Simulation summary

[PBEsol] HfTiO4 (C2/m), +1.2% biaxial strain in the (001) plane: longest distance from Hf to its first shell of neighbours = 2.140 Å, strain normal to the (001) plane = -1.097 %
[PBE] cotunnite HfO2 (Pnma), (010) in-plane biaxial strain of +2%: longest distance from Hf to its first shell of neighbours = 2.262 Å, strain normal to the (010) plane = -1.531 %
[r2SCAN] TiHfSe4 (Cmmm), uniaxial strain ε = +3% along [100]: longest distance from Hf to its first shell of neighbours = 2.801 Å, mean transverse strain = -0.434 %
[PBEsol] HfSc2SrO6 (Imm2), (001) in-plane biaxial strain of +0.75%: longest distance from Hf to its first shell of neighbours = 2.084 Å, strain normal to the (001) plane = -0.548 %
[PBEsol] PtHfSi (Pnma), (001) in-plane biaxial strain of -1%: longest distance from Hf to its first shell of neighbours = 3.417 Å, strain normal to the (001) plane = 0.782 %
[PBE] Hf4CN3 (Pmmm), uniaxial strain ε = -2.4% along [001]: longest distance from Hf to its first shell of neighbours = 2.286 Å, mean transverse strain = 0.591 %
[PBE] Hf2ZrCN2 (C2), +1.2% biaxial strain in the (001) plane: longest distance from Hf to its first shell of neighbours = 2.336 Å, strain normal to the (001) plane = -0.757 %
[r2SCAN] Ti3Hf2N5 (C2/m), uniaxial strain ε = +2.25% along [001]: longest distance from Hf to its first shell of neighbours = 2.276 Å, mean transverse strain = -0.565 %
[PBE] HfSi2O6 (C222), uniaxial strain ε = +2% along [010]: longest distance from Hf to its first shell of neighbours = 1.951 Å, mean transverse strain = -0.686 %
[r2SCAN] Ir2TiHfSi4 (Pm), 1.5 GPa: longest distance from Hf to its first shell of neighbours = 2.982 Å, change in volume = -0.856 %
[PBE+D3(BJ)] TiHf3S8 (P2/m), (001) in-plane biaxial strain of -0.75%: longest distance from Hf to its first shell of neighbours = 2.523 Å, strain normal to the (001) plane = 0.277 %
[PBEsol] SnZrHfGeO8 (Pm), uniaxial strain ε = -1% along [001]: longest distance from Hf to its first shell of neighbours = 2.094 Å, mean transverse strain = 0.376 %
[PBE] TiZr2HfO8 (Cmm2), (001) in-plane biaxial strain of +1.6%: longest distance from Hf to its first shell of neighbours = 2.142 Å, strain normal to the (001) plane = -0.922 %
[PBEsol] Hf2BiKO6 (Amm2), (100) in-plane biaxial strain of -1.5%: longest distance from Hf to its first shell of neighbours = 2.141 Å, strain normal to the (100) plane = 0.918 %
[PBE] Zn4MgHf (Pmma): longest distance from Hf to its first shell of neighbours = 3.193 Å
[PBEsol] NiHfGe2 (Pmn21), uniaxial strain ε = -1.2% along [001]: longest distance from Hf to its first shell of neighbours = 3.150 Å, mean transverse strain = 0.251 %
[PBE] ZrHfO4 (P21/m), (010) in-plane biaxial strain of +1.2%: longest distance from Hf to its first shell of neighbours = 2.089 Å, strain normal to the (010) plane = -0.934 %
[r2SCAN] SnHfS3O (Cm), uniaxial strain ε = +2.4% along [010]: longest distance from Hf to its first shell of neighbours = 2.203 Å, mean transverse strain = -0.478 %
[PBE] Li2HfMoO6 (C2), -1.6% biaxial strain in the (010) plane: longest distance from Hf to its first shell of neighbours = 2.123 Å, strain normal to the (010) plane = 0.608 %
[rev-vdW-DF2] PtHfS4 (P2/m), (100) in-plane biaxial strain of -3.6%: longest distance from Hf to its first shell of neighbours = 2.517 Å, strain normal to the (100) plane = 3.139 %
[PBEsol] MoTaHfSi6 (P2), (100) in-plane biaxial strain of +1.2%: longest distance from Hf to its first shell of neighbours = 2.848 Å, strain normal to the (100) plane = -0.501 %
[PBE] MoHfO5 (Pm), (001) in-plane biaxial strain of +1.5%: longest distance from Hf to its first shell of neighbours = 2.385 Å, strain normal to the (001) plane = -0.648 %
[PBE] VHfO4 (Cmmm), uniaxial strain ε = -1.5% along [001]: longest distance from Hf to its first shell of neighbours = 2.106 Å, mean transverse strain = 0.568 %
[PBEsol] Ti4ScHf3Si8 (Pm), (001) in-plane biaxial strain of +2.4%: longest distance from Hf to its first shell of neighbours = 2.878 Å, strain normal to the (001) plane = -1.264 %
[PBEsol] ZrHfCaBaO6 (Pmmm), 3 GPa: longest distance from Hf to its first shell of neighbours = 2.050 Å, change in volume = -1.683 %
[PBEsol] SnHf2GeO8 (Immm): longest distance from Hf to its first shell of neighbours = 2.086 Å
[PBE] TiHf3N4 (C2/m), (010) in-plane biaxial strain of +0.75%: longest distance from Hf to its first shell of neighbours = 2.315 Å, strain normal to the (010) plane = -0.494 %
[r2SCAN] TiHfSi2 (P21/m), (001) in-plane biaxial strain of -1.2%: longest distance from Hf to its first shell of neighbours = 2.822 Å, strain normal to the (001) plane = 1.038 %
[r2SCAN] MoWHf2N4 (C2/m), 1.5 GPa: longest distance from Hf to its first shell of neighbours = 2.258 Å, change in volume = -0.481 %
[r2SCAN] HfTi7Si8 (Pm), +1% uniaxial strain along [010]: longest distance from Hf to its first shell of neighbours = 2.812 Å, mean transverse strain = -0.282 %
[PBEsol] ZrHf3O8 (Pmm2): longest distance from Hf to its first shell of neighbours = 2.064 Å
[r²SCAN+D3(BJ)] Hf3NbS8 (P2/m), +3% uniaxial strain along [010]: longest distance from Hf to its first shell of neighbours = 2.551 Å, mean transverse strain = -0.558 %